DFT results

Nb2TaV3C6 (P-1), Zr incorporated on the Nb sublattice, 1 in 4; r2SCAN+SOC (remark: doubtful: it includes the strain energy of another functional's geometry); substitution energy: -0.49 eV
BiScK2Te4 (P2/m), Sn incorporated on the Bi sublattice, 1 in 4; GGA-PBEsol; substitution energy: 0.32 eV
Mn2K2RbF7 (I4/mmm), Ga incorporated on the Mn sublattice, 1 in 4; AM05 (remark: not the ground state; doubtful: it includes the strain energy of another functional's geometry); substitution energy: 0.83 eV
wurtzite BP, As incorporated on the B sublattice, 1 in 24; LDA (remark: doubtful: it includes the strain energy of another functional's geometry); substitution energy: 4.48 eV
Al2Mo3W3 (Pmm2), Hf incorporated on the W sublattice (site 1 of 2), 1 in 12; MACE-MPA-0 (machine-learned potential); substitution energy: -0.03 eV
BaPbTa2O6 (Cmmm), N substituting for O (6-fold site), 1 in 18; r²SCAN; substitution energy: 1.92 eV
PdIn (Pm-3m), Sc substituting for In, 1 in 16; BEEF-vdW; substitution energy: -1.31 eV
Pt3Li4Si (R32), Bi incorporated on the Si sublattice, 1 in 4; SevenNet-l3i5 (machine-learned potential); substitution energy: 2.68 eV
Hf3Co3Ga (Cmcm), Sn substituting for Ga, 1 in 6; WC (remark: doubtful: it includes the strain energy of another functional's geometry); substitution energy: 0.83 eV
ZrNi2Ge2 (I4/mmm), Zn incorporated on the Ge sublattice, 1 in 10; HSE; substitution energy: 1.27 eV
CaCrF5 (C2/c), Br substituting for F (site 2 of 3), 1 in 20; r2SCAN+rVV10 (remark: doubtful: it includes the strain energy of another functional's geometry); substitution energy: 3.30 eV
InTlCu2S4 (I-4), Ti incorporated on the In sublattice, 1 in 4; r2SCAN-L; substitution energy: -1.40 eV
HfNbCr4 (F-43m), Mn substituting for Cr, 1 in 16; HSE; substitution energy: 0.71 eV
Al5CoSc3 (Amm2), Ni incorporated on the Co sublattice, 1 in 4; PET-OMat-S (machine-learned potential); substitution energy: -0.30 eV
AuNi3YB (P-31m), Se incorporated on the B sublattice, 1 in 6; r2SCAN+rVV10; substitution energy: 1.64 eV
ZrCuScSe4 (Imma), Y incorporated on the Sc sublattice, 1 in 4; HSE; substitution energy: -0.31 eV
tetragonal Pt2Si, Mg incorporated on the Si sublattice, 1 in 8; mBEEF (remark: doubtful: it includes the strain energy of another functional's geometry); substitution energy: 0.55 eV
MgPt7Sb2P2 (C2/m), Sn substituting for Sb, 1 in 8; HSE; substitution energy: 0.07 eV
Bi3Se4 (R-3m), Zr substituting for Bi (site 2 of 2), 1 in 12; r2SCAN+D3(BJ); substitution energy: -1.84 eV
AgRuY2C (P4/mmm), Ta incorporated on the Y sublattice, 1 in 12; HSE; substitution energy: 1.67 eV
KTe3O6F (R-3), Rb incorporated on the K sublattice, 1 in 4; r²SCAN; substitution energy: 0.02 eV
InZnCa (P31m), Ni incorporated on the Zn sublattice, 1 in 9; r²SCAN; substitution energy: 0.53 eV
SnPb3Zr5 (P63/mcm), In incorporated on the Sn sublattice, 1 in 4; LAK (remark: doubtful: it includes the strain energy of another functional's geometry); substitution energy: 0.28 eV
A15 SnTa3, Y incorporated on the Ta sublattice, 1 in 24; MS-PBEl (remark: doubtful: it includes the strain energy of another functional's geometry); substitution energy: 1.18 eV